Simulation summary

r²SCAN predicts that Cd2 Ge1 P4 [#62] has an electron DOS effective mass of 0.80 m_0, an electron effective density of states (Nc) at 300 K of 1.8e+19 cm^-3, an energy of the next conduction band above the lowest one of 0.00 eV, a hole effective mass of 0.66 m_0, a density-of-states mass m$_d$* for holes of 0.84 m_0 and a valence band effective density of states N$_v$ at 300 K of 1.9e+19 cm^-3.

r²SCAN gives Au5 Ga2 Zn5 [#2] a density of states at the Fermi level of 0.28 per eV per atom.

r2SCAN+rVV10 gives Ag1 Cu1 Ge1 Hg1 Te4 [#82] a stiffness matrix element C$_{16}$ of -0.5 GPa.

r²SCAN gives BaCu2Ga2 [C2/c] an avg. Bader charge (Ba) of 1.28 e, an avg. Bader charge (Cu) of -0.47 e and an avg. Bader charge (Ga) of -0.17 e.

r²SCAN predicts that Ca2 P3 Pd7 Zn1 [#119] has a heat of formation of -0.84 eV per atom.

r²SCAN predicts that Au1 Ge1 O1 Sc4 [#63] has a reflectance at 450 nm of 40 %, a reflectance at 550 nm of 46 %, a reflectance at 633 nm of 49 % and a reflectance at 650 nm of 49 %.

r²SCAN predicts that Ag4 Ge2 Hg1 S7 [#9] has an avg. Bader charge (Ag) of 0.45 e, an avg. Bader charge (Hg) of 0.61 e, an avg. Bader charge (Ge) of 1.41 e and an avg. Bader charge (S) of -0.75 e.

r²SCAN predicts that Ba2Mg3In4Ga [P-4m2] has a bulk elastic modulus of 37 GPa.

r2SCAN+rVV10 shifted to the HSE06 gap predicts that C$_{12}$H$_{20}$ClN$_5$ [#2] has a long-wavelength refractive index of 1.69, an optical dielectric constant of 2.86, a real refractive index (589 nm) of 1.72, a birefringence in the long-wavelength limit of 0.242, a Δn at 589 nm of 0.274 and an Abbe value of 33.

r²SCAN predicts that N2 Sn1 Sr1 [#122] has a pressure derivative of the band gap of 20.6 meV/GPa, a calculated band gap volume deformation potential of -1.60 eV, a calculated hydrostatic deformation potential of the lowest direct gap (dE/d ln V) of -1.60 eV and an inverse volume compressibility of 78.1 GPa.

r²SCAN gives NiCo2FeSe6 [R3] a nearest-neighbour Co–Se distance of 2.36 Å, a nearest-neighbour Ni–Se distance of 2.40 Å and a nearest-neighbour Fe–Se distance of 2.42 Å.

r²SCAN gives Pd2 Pt2 Y7 [#44] a DOS at the Fermi level (SOC included) of 0.94 per eV per atom.

r²SCAN predicts that PbBiCu4FeS6 [Pmc21] has a pressure derivative of the band gap of 4.5 meV/GPa, a calculated band gap volume deformation potential of -0.30 eV, a calculated hydrostatic deformation potential of the lowest direct gap (dE/d ln V) of 0.13 eV, a fractional change in magnetic moment per fractional change in volume of 0.29 and an inverse volume compressibility of 67.4 GPa.

r2SCAN+rVV10 predicts that C13H17BrO5S [P21] has an avg. Bader charge (C) of 0.17 e, an avg. Bader charge (H) of 0.06 e, an avg. Bader charge (O) of -1.27 e, an avg. Bader charge (S) of 3.23 e and an avg. Bader charge (Br) of -0.24 e.

r2SCAN+rVV10 gives Cl5 La4 P1 [#12] a L* value of 53, a CIE 1976 a* coordinate of 17, a color parameter b* of 8 and a C* value in CIELAB color space of 19.

r²SCAN gives Cu1 Pt6 Sb1 [#123] a 5d-projected electron count per Pt site in the occupied bands of 9.0, a normalized first moment of the occupied Pt 5d projected density of states about E$_F$ of -3.37 eV, a 3d-projected electron count per Cu site in the occupied bands of 9.8, a normalized first moment of the occupied Cu 3d projected density of states about E$_F$ of -1.92 eV, a 5s-projected electron count per Sb site in the occupied bands of 1.7 and a normalized first moment of the occupied Sb 5s projected density of states about E$_F$ of -9.84 eV.

r²SCAN predicts that Mg4 Pd15 V1 [#123] has a rigidity modulus of 48.4 GPa, a Young's modulus of 131 GPa, a Poisson's ratio ν of 0.35, a density of 9.63 g/cm3, an inverse volume compressibility of 150 GPa and a universal anisotropy index (5G_V/G$_R$ + K$_V$/K$_R$ − 6) of 1.6.

r2SCAN+U shifted to the HSE06 gap predicts that Co1 F6 Ru1 [#1] has a long-wavelength refractive index of 1.75, an optical dielectric constant of 3.06, a real refractive index (589 nm) of 1.80, a birefringence in the long-wavelength limit of 0.066, a Δn at 589 nm of 0.079 and a direct absorption onset at α = 1 μm⁻¹ of 2.53 eV.

r²SCAN predicts that Ca2 La3 O14 Sb3 [#166] has a bulk modulus divided by modulus of rigidity of 1.82, a longitudinal elastic wave velocity (v$_l$) of 6.71 km/s, a transverse elastic wave velocity v$_t$ of 3.78 km/s, a mean acoustic wave velocity of 4.21 km/s, a Debye temperature θ$_D$ of 521 K and a κ$_{ph}$,min of 1.4 W m-1 K-1.

r²SCAN gives AgIn3 [Pm-3m] a Re(ε) at 633 nm of -33 and an imaginary relative permittivity (2nk) at 633 nm of 22.

r2SCAN+U gives FeInGaO4 [Imma] an avg. Bader charge (Fe) of 1.46 e, an avg. Bader charge (In) of 1.96 e, an avg. Bader charge (Ga) of 1.92 e and an avg. Bader charge (O) of -1.33 e.

r2SCAN+rVV10 gives C$_{11}$H$_{16}$BNO$_4$ [#4] a 2p-projected electron count per C site in the occupied bands of 2.8, an occupied C 2p band center relative to the valence band maximum of -4.13 eV, a 1s-projected electron count per H site in the occupied bands of 0.6, an occupied H 1s band center relative to the valence band maximum of -5.26 eV, a 2p-projected electron count per B site in the occupied bands of 1.3 and an occupied B 2p band center relative to the valence band maximum of -4.19 eV.

r²SCAN gives Ba1 Cu1 F5 [#71] a nearest-neighbour Cu–F distance of 1.76 Å and a nearest-neighbour Ba–F distance of 2.66 Å.

r²SCAN gives Ge1 Hf2 [#189] an unscreened Drude ħω_p of 3.05 eV, a lowest of the three principal unscreened plasma energies of 2.00 eV, a lowest plasmon energy of 18.20 eV, a solar absorptivity of the opaque material of 46 %, a daylight transmission at 10 nm thickness of 18 % and a width of the hyperbolic region of 0.00 eV.

r2SCAN+U gives Cs1 F3 Fe1 [#65] a heat of formation of -2.74 eV per atom.

r²SCAN predicts that Cu1 La2 Rh1 [#38] has a L* value of 78, a CIE 1976 a* coordinate of 2, a color parameter b* of 3 and a C* value in CIELAB color space of 4.

r²SCAN gives Zr5Ru6Ga [Immm] an atomic volume of 16.7 Å^3/atom.

r2SCAN+U gives Ni1 O4 Ti1 Zn1 [#74] a spacing between the uppermost valence band and the next one of like spin of 0.05 eV.

r²SCAN predicts that Cu2 Sc3 [#123] has a rigidity modulus of 42.7 GPa, a Young's modulus of 109 GPa, a Poisson's ratio ν of 0.28, a density of 4.67 g/cm3, an inverse volume compressibility of 81.6 GPa and a universal anisotropy index (5G_V/G$_R$ + K$_V$/K$_R$ − 6) of 0.08.

r2SCAN+U+rVV10 predicts that Al3 Cl12 Na1 Ni1 [#14] has a heat of formation of -1.67 eV per atom.

r²SCAN gives F4 Sn1 Zn1 [#15] a 2p-projected electron count per F site in the occupied bands of 5.7 and an occupied F 2p band center relative to the valence band maximum of -3.87 eV.

r²SCAN gives CaAu2Bi [Amm2] a DOS at the Fermi level (SOC included) of 0.41 per eV per atom.